Simulation summary

According to r²SCAN+rVV10, the β-Mo2N(101)/hexagonal BN(0001) interface, lattice match 2 (remark: this method failed a lab check: work of separation) has a work of separation of 0.764 J/m2.
According to r²SCAN+rVV10, the TiO2(101) [I41/amd]/orthorhombic BaGeO3(001) interface has a work of separation of 0.785 J/m2, a shortest interatomic distance across the interface of 1.91 Å and an interfacial dipole shift of 1.85 eV.
According to r²SCAN+rVV10, P63/mmc Ti2AlN(0001) on C2/m MnPS3(001) (remark: this method failed a lab check: work of separation) has a work of separation of 3.25 J/m2.
According to r²SCAN+rVV10, P21/c SrNb2O6(010) on Pm-3m CsPbCl3(110) has a work of separation of 0.702 J/m2, a shortest interatomic distance across the interface of 2.56 Å and an interfacial dipole shift of -0.168 eV.
At the r²SCAN+rVV10 level, Ta(110) on top of Hf-terminated SrHfO3(010) (remark: this method failed a lab check: a work of adhesion's change between two substrates) shows a work of separation of 1.93 J/m2, an adhesion energy Wad (capped at twice the metal's surface energy) of 1.93 J/m2 and a wetting angle of 109 degrees.
At the r²SCAN+rVV10 level, the rhombohedral Sr2NBr(0001)/rhombohedral Sr2NI(0001) interface, lattice match 2 shows a work of separation of 1.16 J/m2, a shortest interatomic distance across the interface of 3.32 Å and an interfacial dipole shift of -0.272 eV.
At the r²SCAN+rVV10 level, the cubic LaSe(100)/tetragonal BaO2(001) interface (remark: this method failed a lab check: work of separation) shows a work of separation of 2.23 J/m2.
According to r²SCAN+rVV10, the hexagonal CdSe(11-20)/trigonal Te(10-10) interface has a work of separation of 0.215 J/m2, a shortest interatomic distance across the interface of 3.32 Å and an interfacial dipole shift of 0.158 eV.
According to r²SCAN+rVV10, the trigonal Te(10-10)/tetragonal Th2N2Te(103) interface has a work of separation of 0.513 J/m2, a shortest interatomic distance across the interface of 2.42 Å and an interfacial dipole shift of 0.438 eV.
According to r²SCAN+rVV10, the sillenite Bi12SiO20(110)/tetragonal ZrO2(100) interface has a work of separation of 1.44 J/m2, a shortest interatomic distance across the interface of 2.09 Å and an interfacial dipole shift of -0.341 eV.
According to r²SCAN+rVV10, the rhombohedral LaCuO2(01-12)/rhombohedral CuGaO2(01-12) interface, lattice match 2 has a work of separation of 0.948 J/m2, a shortest interatomic distance across the interface of 1.95 Å and an interfacial dipole shift of -1.15 eV.
According to r²SCAN+rVV10, C2/c Ta2O5(100) on Pbcm TlF(100) has a work of separation of 0.758 J/m2, a shortest interatomic distance across the interface of 2.08 Å and an interfacial dipole shift of 1.96 eV.
According to r²SCAN+rVV10, the cubic Nb3Sn(100)/cubic CsPbF3(100) interface (remark: this method failed a lab check: work of separation) has a work of separation of 1.30 J/m2.
According to r²SCAN+rVV10, the cubic CdSe(110)/cubic CsBr(110) interface has a work of separation of 0.349 J/m2, a shortest interatomic distance across the interface of 3.13 Å and an interfacial dipole shift of 1.91 eV.
At the r²SCAN+rVV10 level, the rhombohedral Ni3Se2(01-12)/tetragonal ZrO2(100) interface, lattice match 2 (remark: this method failed a lab check: work of separation) shows a work of separation of 0.326 J/m2.
According to r²SCAN+rVV10, Fd-3m MgAl2O4(110) on P-4m2 AlInP2(112) [zincblende (110)] has a work of separation of 1.44 J/m2, a shortest interatomic distance across the interface of 1.80 Å and an interfacial dipole shift of -1.14 eV.
At the r²SCAN+rVV10 level, the tetragonal SnO2(110)/hexagonal CdS(10-10) interface shows a work of separation of 1.23 J/m2, a shortest interatomic distance across the interface of 2.18 Å and an interfacial dipole shift of 1.02 eV.
According to r²SCAN+rVV10, the fcc Pb(111)/cubic NdB6(111) interface has a work of separation of 0.919 J/m2, a shortest interatomic distance across the interface of 2.70 Å and a Φ(film) − Φ(substrate) of -0.203 eV.
At the r²SCAN+rVV10 level, P4/nmm LaCuOSe(102) on P4mm BaTiO3(100) shows a work of separation of 1.49 J/m2, a shortest interatomic distance across the interface of 1.94 Å and an interfacial dipole shift of -0.603 eV.
At the r²SCAN+rVV10 level, the tetragonal BaTiO3(100)/rhombohedral AgScO2(01-12) interface shows a work of separation of 1.27 J/m2, a shortest interatomic distance across the interface of 1.93 Å and an interfacial dipole shift of 0.0789 eV.
At the r²SCAN+rVV10 level, Sc(0001) on top of LaOCl(001) (remark: this method failed a lab check: a work of adhesion's change between two substrates) shows a work of separation of 0.890 J/m2, an adhesion energy Wad (capped at twice the metal's surface energy) of 0.892 J/m2 and a wetting angle of 114 degrees.
At the r²SCAN+rVV10 level, the tetragonal SrGa4(112)/δ-NbN(100) interface shows a work of separation of 1.46 J/m2, a shortest interatomic distance across the interface of 2.24 Å and a Φ(film) − Φ(substrate) of 0.732 eV.
According to r²SCAN+rVV10, the orthorhombic Ag2SO4(011)/orthorhombic BaTiO3(010) interface has a work of separation of 1.28 J/m2, a shortest interatomic distance across the interface of 2.30 Å and an interfacial dipole shift of -0.355 eV.
At the r²SCAN+rVV10 level, I41/amd Sn(101) on C2/m TaAs2(10-1) shows a work of separation of 1.05 J/m2, a shortest interatomic distance across the interface of 2.70 Å and a Φ(film) − Φ(substrate) of -0.978 eV.